{"compound": "Fe2Ga2S5", "space_group": "P63/mmc", "system": "sheet, 2 layers", "method": "DFT-HSE06", "remark": "not the ground state; doubtful", "computed band gap [eV]": 1.4}
{"compound": "Sr4Ca3Au2", "space_group": "C2/m", "system": "(010) surface, 4.1 Å film", "method": "DFT-PBEsol", "computed band gap [eV]": 0.0}
{"compound": "Ag3CuAl2", "space_group": "P4mm", "system": "(110) surface, 8.6 Å film", "method": "DFT-r2SCAN", "computed band gap [eV]": 0.0}
{"compound": "Sc4PdNi2Zn", "space_group": "R-3m", "system": "(10-10) surface, 6.5 Å film", "method": "HSEsol", "computed band gap [eV]": 0.0}
{"compound": "YAlCO", "space_group": "R-3m, no. 166", "system": "(11-20) slab, 3.4 Å thick film", "method": "HSEsol", "computed band gap [eV]": 1.8}
{"compound": "Sn3ZnO4", "space_group": "Amm2", "system": "sheet, 2 layers", "method": "HSE06+D3", "computed band gap [eV]": 2.0}
{"compound": "ordered CuI0.75Cl0.25", "space_group": "P-43m, no. 215", "method": "DFT-HSE06", "remark": "doubtful: the pseudopotential, basis or grid may have caused an error", "computed band gap [eV]": 2.1}
{"compound": "CaMg2S3", "space_group": "Immm", "system": "(010) surface, 8.1 Å film", "method": "DFT (LDA)", "computed band gap [eV]": 2.9}